Compound  Space group  Case  Theory  Remark  Result  experiment
β-NaN₃  -  at 7.5 GPa  PBEsol+D3(BJ)  -  hole effective mass (harmonic mean over directions) 1.802 mₑ  -
NaLi2Bi  Fm-3m  on the lattice of NaLi2Sb  r2SCAN  -  hole effective mass (harmonic mean over directions) 0.188 mₑ  -
3C-SiC  F-43m  +1.2% uniaxial strain along [110]  PBEsol  -  hole effective mass (harmonic mean over directions) 0.490 mₑ; strain energy E_s 1.841 meV per atom; uniaxial normal stress (compression negative) 5.282 GPa  unstrained SiC (3C, F-43m): hole mass = 0.45 m_e
rhombohedral ZrGeC₂  R3m, No. 160  -  r2SCAN  doubtful  hole effective mass (harmonic mean over directions) 0.988 mₑ  -
ScInGaN3  P3m1  -  PBE  -  hole effective mass (harmonic mean over directions) 0.659 mₑ  -
berndtite (SnS₂)  P3̄m1, No. 164  -1.5% biaxial strain in the (0001) plane  LDA (VWN)  -  hole effective mass (harmonic mean over directions) 1.030 mₑ  -
CaAl2S4  I-4  -  PBEsol  doubtful  hole effective mass (harmonic mean over directions) 1.252 mₑ  -
rhombohedral NaNCO  R3m, No. 160  -1% biaxial strain in the (0001) plane  optB88-vdW  -  hole effective mass (harmonic mean over directions) 2.344 mₑ  -
cubic Na₄IF₃  Pm3̄m, No. 221  -  r2SCAN  -  hole effective mass (harmonic mean over directions) 1.462 mₑ  -
rock-salt SrSe  Fm-3m  -  r2SCAN  -  hole effective mass (harmonic mean over directions) 0.475 mₑ  -
w-BN  P6₃mc, No. 186  -0.8% biaxial strain in the (11-20) plane  GFN1-xTB (tight binding)  -  hole effective mass (harmonic mean over directions) 0.982 mₑ; strain energy E_s 2.436 meV per atom; mean in-plane stress (negative in compression) -8.369 GPa  -
defect chalcopyrite HgAl₂S₄  -  -  PBE  doubtful  hole effective mass (harmonic mean over directions) 2.435 mₑ  -
C  Fd-3m  +1.6% uniaxial strain along [001], other dimensions held  PBEsol  -  hole effective mass (harmonic mean over directions) 0.338 mₑ; strain energy E_s 4.618 meV per atom; uniaxial normal stress (compression negative) 16.75 GPa  unstrained C (diamond, Fd-3m): hole mass = 0.75 m_e (Hall effective mass)
stishovite (SiO2)  P42/mnm  -1.2% uniaxial strain along [110]  AM05  -  hole effective mass (harmonic mean over directions) 1.191 mₑ  -
tetragonal PbTiO₃  P4mm, No. 99  -2% biaxial strain in the (001) plane  PBEsol  -  hole effective mass (harmonic mean over directions) 0.494 mₑ; Hill-averaged shear modulus G_H 40.99 GPa; aggregate Young's modulus Y (VRH) 103.8 GPa; elastic stiffness coefficient c11 220.7 GPa; elastic stiffness coefficient c12 107.0 GPa; elastic stiffness coefficient c13 69.21 GPa  unstrained PbTiO3 (P4mm): Young's modulus = 81 GPa (298 K), C11 = 235 GPa (single crystal, Brillouin scattering), C13 = 99 GPa (single crystal, Brillouin scattering); unstrained PbTiO3 (tetragonal, P4mm): C12 = 90 GPa
tetragonal ScAlN₂  P4/mmm, No. 123  +3.6% uniaxial strain along [110]  LDA  -  hole effective mass (harmonic mean over directions) 0.270 mₑ; strain energy E_s 12.98 meV per atom; uniaxial normal stress (compression negative) 11.27 GPa  -
tetragonal YScAl₂N₄  P4mm, No. 99  -  mBJ  -  hole effective mass (harmonic mean over directions) 0.442 mₑ  -
CsRbH2  P4/mmm  -  PBEsol  -  hole effective mass (harmonic mean over directions) 0.642 mₑ; Hill-averaged shear modulus G_H 8.12 GPa; aggregate Young's modulus Y (VRH) 19.63 GPa; max. Γ phonon freq. (computed cell) 569.4 cm^-1; E_mix (ref. CsH and RbH, both Fm3̄m) 11.35 meV per atom; ν (Hill average) 0.210  -
tetragonal Ga₂AlN₃  I4̄m2, No. 119  -  PBEsol  -  hole effective mass (harmonic mean over directions) 0.464 mₑ; Hill-averaged shear modulus G_H 109.3 GPa; aggregate Young's modulus Y (VRH) 275.8 GPa; elastic stiffness coefficient c11 374.9 GPa; elastic stiffness coefficient c12 54.14 GPa  -
trigonal GaAl₂P₂As  P3m1, No. 156  +3% biaxial strain in the (0001) plane, other dimensions held  PBEsol+D3(BJ)  -  hole effective mass (harmonic mean over directions) 0.255 mₑ; strain energy E_s 23.14 meV per atom; mean in-plane stress (negative in compression) 5.566 GPa  -
TiPdSn  F-43m  on the lattice of HfPdSn  GLLB-SC  -  hole effective mass (harmonic mean over directions) 0.947 mₑ  -
HfSiC2  P3m1  -0.8% biaxial strain in the (0001) plane  revPBE  -  hole effective mass (harmonic mean over directions) 0.700 mₑ; strain energy E_s 1.405 meV per atom; mean in-plane stress (negative in compression) -2.035 GPa  -
pyrite-type MgTe₂  Pa3̄, No. 205  -  BLYP  doubtful  hole effective mass (harmonic mean over directions) 0.562 mₑ  -
zinc-blende InP  F-43m  -0.75% biaxial strain in the (001) plane  PBEsol  -  hole effective mass (harmonic mean over directions) 0.114 mₑ; strain energy E_s 0.820 meV per atom; mean in-plane stress (negative in compression) -0.680 GPa  unstrained InP (F-43m): hole mass = 0.56 m_e (300 K)
B2NP  P3m1  +0.75% biaxial strain in the (0001) plane  LDA  -  hole effective mass (harmonic mean over directions) 0.333 mₑ  -
cubic antiperovskite K₃BrO  -  on the lattice of K3AuO  GLLB-SC  doubtful  hole effective mass (harmonic mean over directions) 2.036 mₑ  -
rhombohedral Al₂S₃  R3̄c, No. 167  -  LDA  -  hole effective mass (harmonic mean over directions) 0.681 mₑ  -
InI  Cmcm  at 1 GPa  GLLB-SC  -  hole effective mass (harmonic mean over directions) 0.173 mₑ  -
wurtzite AlN  P63mc  -  LDA  -  hole effective mass (harmonic mean over directions) 0.709 mₑ  -
antifluorite K₂Te  -  -2% biaxial strain in the (001) plane  r2SCAN  doubtful  hole effective mass (harmonic mean over directions) 4.780 mₑ  -
Na3As-type Na₃Sb  -  -  GLLB-SC  -  hole effective mass (harmonic mean over directions) 0.452 mₑ  -
half-Heusler TiCoAs  F-43m  -  PBEsol  doubtful  hole effective mass (harmonic mean over directions) 1.349 mₑ  -